r²SCAN run on amorphous InGaO_x (In/Ga = 3/1), In atom (neighbours O at 2.04, 2.05, 2.14 and 2.31 Å; nearest metal Ga at 3.09 Å; 2.71 Å from the defect) at an O vacancy (charge +2; the missing O was bonded to 2 In and 1 Ga; nearest metals Ga at 2.1 Å, In at 2.5 Å, In at 2.7 Å, In at 3.1 Å and In at 3.2 Å) (remark: not checked against measurements; a learned potential made the glass; without the cell's charged background, about 0.2 eV higher per unit of positive charge; with the core hole its sign may differ) finished: In 1s binding energy shift in the initial-state approximation, relative to the In mean in the pristine film = 0.87 eV, initial-state indium 1s core-electron binding energy minus that of the same atom without the defect = 0.69 eV
r²SCAN run on amorphous In-Ga oxide (In:Ga = 1:2), In atom (bonded to 6 O; to 5 O without the defect; 3.38 Å from the defect) at an O vacancy with one H 3.6 Å away (charge -1; as H on metal; the missing O was bonded to 1 In and 2 Ga; the metals nearest to the vacant site are In at 1.5 Å, Ga at 1.7 Å, In at 2.5 Å, Ga at 3.0 Å and Ga at 3.3 Å) (remark: not checked against measurements; a learned potential made the glass; metals trap two of the electrons, and in HSE06 such forms are almost never as stable as charge +1; without the cell's charged background, about 0.2 eV higher per unit of positive charge; with the core hole its sign may differ) finished: In 1s binding energy shift in the initial-state approximation, relative to the In mean in the pristine film = 0.38 eV, initial-state indium 1s core-electron binding energy minus that of the same atom without the defect = 0.27 eV
r²SCAN run on amorphous mixed oxide of indium, gallium and zinc in the atomic proportions 4:1:1, In atom (bonded to 6 O; 2.60 Å from the defect) at interstitial H (charge +1; as a hydroxyl; nearest metals In at 2.5 Å, In at 2.6 Å, In at 2.6 Å, In at 2.7 Å and Ga at 2.8 Å) (remark: not checked against measurements; a learned potential made the glass; without the cell's charged background, about 0.2 eV higher per unit of positive charge; with the core hole its sign may differ) finished: In 1s binding energy shift in the initial-state approximation, relative to the In mean in the pristine film = 0.16 eV, initial-state indium 1s core-electron binding energy minus that of the same atom without the defect = 0.19 eV
r²SCAN run on amorphous mixed oxide of indium, gallium and zinc in the atomic proportions 1:1:2, In atom (bonded to 5 O; 3.83 Å from the defect) at an O vacancy (charge +2; the missing O was bonded to 1 Ga and 3 Zn; nearest metals Zn at 1.7 Å, Zn at 2.4 Å, Ga at 2.4 Å, Zn at 3.0 Å and Ga at 3.3 Å) (remark: not checked against measurements; a learned potential made the glass; includes a lasting rearrangement of the glass; without the cell's charged background, about 0.2 eV higher per unit of positive charge; with the core hole its sign may differ) finished: In 1s binding energy shift in the initial-state approximation, relative to the In mean in the pristine film = 0.46 eV, initial-state indium 1s core-electron binding energy minus that of the same atom without the defect = 0.55 eV
r²SCAN run on amorphous InGaO_x (In/Ga = 2/1), In atom (with a share of the trapped electrons; neighbours O at 2.09, 2.13, 2.24 and 2.31 Å; nearest metal Ga at 2.95 Å; 2.21 Å from the defect) at an O vacancy holding one H (charge -1; as H on metal; the missing O was bonded to 4 In; nearest metals In at 2.1 Å, In at 2.2 Å, In at 2.3 Å, In at 2.4 Å and Ga at 2.7 Å) (remark: not checked against measurements; a learned potential made the glass; it may ionize in a larger cell; metals trap two of the electrons, and in HSE06 such forms are almost never as stable as charge +1; without the cell's charged background, about 0.2 eV higher per unit of positive charge; with the core hole its sign may differ) finished: In 1s binding energy shift in the initial-state approximation, relative to the In mean in the pristine film = 0.01 eV, initial-state indium 1s core-electron binding energy minus that of the same atom without the defect = -0.01 eV
r²SCAN run on amorphous InGaO_x (In/Ga = 1/1), In atom (bonded to 5 O; 3.03 Å from the defect) at interstitial H (charge -1; as H on metal; nearest metals Ga at 1.8 Å, In at 2.1 Å, In at 2.3 Å, In at 3.0 Å and Ga at 3.3 Å) (remark: not checked against measurements; a learned potential made the glass; usually not the lowest form at this charge; without the cell's charged background, about 0.2 eV higher per unit of positive charge; with the core hole its sign may differ) finished: In 1s binding energy shift in the initial-state approximation, relative to the In mean in the pristine film = -0.50 eV, initial-state indium 1s core-electron binding energy minus that of the same atom without the defect = -0.09 eV
r²SCAN run on amorphous InZnO_x (In/Zn = 5/1), In atom (with a share of the trapped electrons; neighbours O at 2.18, 2.25, 2.28, 2.30 and 2.41 Å; nearest metal In at 3.14 Å; 1.65 Å from the defect) at an O vacancy (charge 0; the missing O was bonded to 3 In; nearest metals In at 1.7 Å, In at 1.8 Å, In at 2.1 Å, In at 3.5 Å and In at 3.8 Å) (remark: not checked against measurements; a learned potential made the glass; it may ionize in a larger cell; with the core hole its sign may differ) finished: In 1s binding energy shift in the initial-state approximation, relative to the In mean in the pristine film = 0.65 eV, initial-state indium 1s core-electron binding energy minus that of the same atom without the defect = 0.47 eV
r²SCAN run on amorphous mixed oxide of indium, gallium and zinc in the atomic proportions 1:2:1, In atom (bonded to 5 O; to 6 O without the defect; 2.89 Å from the defect) at an O vacancy (charge 0; the missing O was bonded to 1 In and 2 Ga; nearest metals Ga at 1.5 Å, Ga at 1.8 Å, In at 2.9 Å, In at 2.9 Å and Zn at 3.2 Å) (remark: not checked against measurements; a learned potential made the glass; with the core hole its sign may differ) finished: In 1s binding energy shift in the initial-state approximation, relative to the In mean in the pristine film = -0.01 eV, initial-state indium 1s core-electron binding energy minus that of the same atom without the defect = 0.23 eV
r²SCAN run on amorphous mixed oxide of indium, gallium and zinc in the atomic proportions 3:2:1, In atom (bonded to 6 O; 2.93 Å from the defect) at interstitial H (charge -1; as a hydroxyl; nearest metals Ga at 2.4 Å, Ga at 2.5 Å, In at 2.6 Å, In at 2.9 Å and Ga at 3.3 Å) (remark: not checked against measurements; a learned potential made the glass; metals trap two of the electrons, and in HSE06 such forms are almost never as stable as charge +1; without the cell's charged background, about 0.2 eV higher per unit of positive charge; with the core hole its sign may differ) finished: In 1s binding energy shift in the initial-state approximation, relative to the In mean in the pristine film = -0.20 eV, initial-state indium 1s core-electron binding energy minus that of the same atom without the defect = 0.29 eV
r²SCAN run on amorphous mixed oxide of indium, gallium and zinc in the atomic proportions 3:1:1, In atom (bonded to 5 O; 3.89 Å from the defect) at an O vacancy (charge +2; the missing O was bonded to 2 In and 1 Ga; nearest metals Ga at 1.8 Å, In at 2.0 Å, In at 2.5 Å, In at 3.4 Å and Zn at 3.5 Å) (remark: not checked against measurements; a learned potential made the glass; includes a lasting rearrangement of the glass; without the cell's charged background, about 0.2 eV higher per unit of positive charge; with the core hole its sign may differ) finished: In 1s binding energy shift in the initial-state approximation, relative to the In mean in the pristine film = 0.38 eV, initial-state indium 1s core-electron binding energy minus that of the same atom without the defect = 0.23 eV
r²SCAN run on a-InGaZnO4 model prepared by cooling at 270 K/ps, In atom (bonded to 5 O; 3.77 Å from the defect) at an O vacancy with one H 2.3 Å away (charge -1; as H on metal; the missing O was bonded to 2 In and 2 Zn; the metals nearest to the vacant site are Zn at 1.6 Å, In at 1.8 Å, Zn at 1.9 Å, In at 2.3 Å and Ga at 3.4 Å) (remark: not checked against measurements; a learned potential made the glass; it may ionize in a larger cell; metals trap two of the electrons, and in HSE06 such forms are almost never as stable as charge +1; without the cell's charged background, about 0.2 eV higher per unit of positive charge; with the core hole its sign may differ) finished: In 1s binding energy shift in the initial-state approximation, relative to the In mean in the pristine film = -0.04 eV, initial-state indium 1s core-electron binding energy minus that of the same atom without the defect = -0.06 eV
r²SCAN run on amorphous mixed oxide of indium, gallium and zinc in the atomic proportions 2:1:3, In atom (neighbours O at 2.02, 2.03, 2.18, 2.22 and 2.28 Å; nearest metal In at 3.23 Å; 2.66 Å from the defect) at interstitial H (charge +1; as a hydroxyl; nearest metals Zn at 2.4 Å, In at 2.7 Å, In at 2.7 Å, Zn at 2.9 Å and Zn at 3.0 Å) (remark: not checked against measurements; a learned potential made the glass; without the cell's charged background, about 0.2 eV higher per unit of positive charge; with the core hole its sign may differ) finished: In 1s binding energy shift in the initial-state approximation, relative to the In mean in the pristine film = 0.06 eV, initial-state indium 1s core-electron binding energy minus that of the same atom without the defect = 0.30 eV
r²SCAN run on amorphous InZnO_x (In/Zn = 2/1), In atom (bonded to 6 O; to 5 O without the defect; 2.70 Å from the defect) at interstitial H (charge +1; as a hydroxyl; nearest metals In at 2.6 Å, In at 2.6 Å, In at 2.6 Å, In at 2.7 Å and Zn at 2.8 Å) (remark: not checked against measurements; a learned potential made the glass; includes a lasting rearrangement of the glass; without the cell's charged background, about 0.2 eV higher per unit of positive charge; with the core hole its sign may differ) finished: In 1s binding energy shift in the initial-state approximation, relative to the In mean in the pristine film = 0.17 eV, initial-state indium 1s core-electron binding energy minus that of the same atom without the defect = -0.33 eV
r²SCAN run on amorphous InZnO_x (In/Zn = 1/5), In atom (bonded to 6 O; 3.24 Å from the defect) at interstitial H (charge -1; as H on metal; nearest metals Zn at 1.7 Å, In at 1.9 Å, In at 2.8 Å, Zn at 2.8 Å and Zn at 2.9 Å) (remark: not checked against measurements; a learned potential made the glass; usually not the lowest form at this charge; without the cell's charged background, about 0.2 eV higher per unit of positive charge; with the core hole its sign may differ) finished: In 1s binding energy shift in the initial-state approximation, relative to the In mean in the pristine film = -0.46 eV, initial-state indium 1s core-electron binding energy minus that of the same atom without the defect = -0.06 eV
r²SCAN run on amorphous mixed oxide of indium, gallium and zinc in the atomic proportions 1:4:1, In atom (bonded to 6 O; 3.59 Å from the defect) at interstitial H (charge -1; as a hydroxyl; nearest metals Ga at 2.5 Å, Zn at 2.7 Å, In at 2.7 Å, Ga at 3.0 Å and In at 3.0 Å) (remark: not checked against measurements; a learned potential made the glass; it may ionize in a larger cell; metals trap two of the electrons, and in HSE06 such forms are almost never as stable as charge +1; includes a lasting rearrangement of the glass; without the cell's charged background, about 0.2 eV higher per unit of positive charge; with the core hole its sign may differ) finished: In 1s binding energy shift in the initial-state approximation, relative to the In mean in the pristine film = -0.12 eV, initial-state indium 1s core-electron binding energy minus that of the same atom without the defect = -0.55 eV
r²SCAN run on In2O3 in the amorphous phase, In atom (bonded to 5 O; 2.66 Å from the defect) at interstitial H (charge -1; as a hydroxyl; nearest metals In at 2.6 Å, In at 2.7 Å, In at 2.8 Å, In at 2.8 Å and In at 2.9 Å) (remark: not checked against measurements; a learned potential made the glass; metals trap two of the electrons, and in HSE06 such forms are almost never as stable as charge +1; includes a lasting rearrangement of the glass; without the cell's charged background, about 0.2 eV higher per unit of positive charge; with the core hole its sign may differ) finished: In 1s binding energy shift in the initial-state approximation, relative to the In mean in the pristine film = 0.13 eV, initial-state indium 1s core-electron binding energy minus that of the same atom without the defect = 0.41 eV
r²SCAN run on amorphous mixed oxide of indium, gallium and zinc in the atomic proportions 10:1:1, In atom (bonded to 6 O; 2.99 Å from the defect) at interstitial H (charge -1; as H on metal; nearest metals In at 1.9 Å, In at 2.0 Å, Zn at 2.5 Å, In at 3.0 Å and In at 3.6 Å) (remark: not checked against measurements; a learned potential made the glass; usually not the lowest form at this charge; without the cell's charged background, about 0.2 eV higher per unit of positive charge; with the core hole its sign may differ) finished: In 1s binding energy shift in the initial-state approximation, relative to the In mean in the pristine film = -0.12 eV, initial-state indium 1s core-electron binding energy minus that of the same atom without the defect = -0.26 eV
r²SCAN run on amorphous mixed oxide of indium, gallium and zinc in the atomic proportions 2:3:1, In atom (bonded to 5 O; to 6 O without the defect; 2.51 Å from the defect) at an O vacancy (charge 0; the missing O was bonded to 2 In and 1 Ga; nearest metals Ga at 1.5 Å, In at 1.7 Å, In at 2.5 Å, Ga at 2.8 Å and Zn at 3.1 Å) (remark: not checked against measurements; a learned potential made the glass; with the core hole its sign may differ) finished: In 1s binding energy shift in the initial-state approximation, relative to the In mean in the pristine film = -0.02 eV, initial-state indium 1s core-electron binding energy minus that of the same atom without the defect = 0.16 eV
r²SCAN run on amorphous InZnO_x (In/Zn = 1/1), In atom (neighbours O at 2.15, 2.19, 2.20, 2.24 and 2.28 Å; H at 1.91 Å; nearest metal Zn at 3.14 Å; 1.91 Å from the defect) at an O vacancy holding two H (charge +2; as one H on metal and a hydroxyl; the missing O was bonded to 3 In; nearest metals In at 1.9 Å, In at 2.3 Å, In at 2.7 Å, Zn at 3.3 Å and Zn at 3.4 Å) (remark: not checked against measurements; a learned potential made the glass; includes a lasting rearrangement of the glass; without the cell's charged background, about 0.2 eV higher per unit of positive charge; with the core hole its sign may differ) finished: In 1s binding energy shift in the initial-state approximation, relative to the In mean in the pristine film = 0.31 eV, initial-state indium 1s core-electron binding energy minus that of the same atom without the defect = 0.44 eV
r²SCAN run on amorphous In-Ga-Zn oxide (In:Ga:Zn = 3:1:2), In atom (bonded to 6 O; 3.25 Å from the defect) at interstitial H (charge -1; as H on metal; nearest metals Zn at 1.7 Å, In at 1.9 Å, In at 2.2 Å, In at 2.8 Å and In at 3.2 Å) (remark: not checked against measurements; a learned potential made the glass; usually not the lowest form at this charge; without the cell's charged background, about 0.2 eV higher per unit of positive charge; with the core hole its sign may differ) finished: In 1s binding energy shift in the initial-state approximation, relative to the In mean in the pristine film = -0.64 eV, initial-state indium 1s core-electron binding energy minus that of the same atom without the defect = -0.41 eV
r²SCAN run on amorphous In-Ga-Zn oxide (In:Ga:Zn = 2:1:1), In atom (bonded to 5 O and 1 H; to 6 O without the defect; 2.14 Å from the defect) at an O vacancy holding one H (charge +1; as H on metal; the missing O was bonded to 1 In and 2 Ga; nearest metals Ga at 1.7 Å, Ga at 2.2 Å, In at 2.3 Å, In at 3.0 Å and Zn at 3.4 Å) (remark: not checked against measurements; a learned potential made the glass; without the cell's charged background, about 0.2 eV higher per unit of positive charge; with the core hole its sign may differ) finished: In 1s binding energy shift in the initial-state approximation, relative to the In mean in the pristine film = 0.38 eV, initial-state indium 1s core-electron binding energy minus that of the same atom without the defect = 0.30 eV
r²SCAN run on amorphous InZnO_x (In/Zn = 1/2), In atom (bonded to 4 O; 2.63 Å from the defect) at interstitial H (charge -1; as a hydroxyl; nearest metals Zn at 2.4 Å, Zn at 2.4 Å, In at 2.6 Å, In at 2.7 Å and Zn at 2.7 Å) (remark: not checked against measurements; a learned potential made the glass; it may ionize in a larger cell; metals trap two of the electrons, and in HSE06 such forms are almost never as stable as charge +1; includes a lasting rearrangement of the glass; without the cell's charged background, about 0.2 eV higher per unit of positive charge; with the core hole its sign may differ) finished: In 1s binding energy shift in the initial-state approximation, relative to the In mean in the pristine film = 0.35 eV, initial-state indium 1s core-electron binding energy minus that of the same atom without the defect = -0.04 eV
r²SCAN run on amorphous mixed oxide of indium, gallium and zinc in the atomic proportions 5:1:6, In atom (bonded to 6 O; 3.93 Å from the defect) at an O vacancy holding one H (charge -1; as H on metal; the missing O was bonded to 2 In and 2 Zn; nearest metals Zn at 2.0 Å, In at 2.0 Å, Zn at 2.2 Å, In at 2.4 Å and Zn at 3.1 Å) (remark: not checked against measurements; a learned potential made the glass; it may ionize in a larger cell; metals trap two of the electrons, and in HSE06 such forms are almost never as stable as charge +1; without the cell's charged background, about 0.2 eV higher per unit of positive charge; with the core hole its sign may differ) finished: In 1s binding energy shift in the initial-state approximation, relative to the In mean in the pristine film = -0.55 eV, initial-state indium 1s core-electron binding energy minus that of the same atom without the defect = 0.01 eV
r²SCAN run on amorphous In-Ga-Zn oxide (In:Ga:Zn = 4:2:3), In atom (bonded to 6 O; 2.52 Å from the defect) at an O vacancy with one H 2.2 Å away (charge -1; as H on metal; the missing O was bonded to 2 In and 2 Ga; the metals nearest to the vacant site are In at 1.5 Å, Zn at 1.7 Å, In at 2.3 Å, Ga at 2.8 Å and Ga at 3.7 Å) (remark: not checked against measurements; a learned potential made the glass; metals trap two of the electrons, and in HSE06 such forms are almost never as stable as charge +1; without the cell's charged background, about 0.2 eV higher per unit of positive charge; with the core hole its sign may differ) finished: In 1s binding energy shift in the initial-state approximation, relative to the In mean in the pristine film = -0.05 eV, initial-state indium 1s core-electron binding energy minus that of the same atom without the defect = 0.10 eV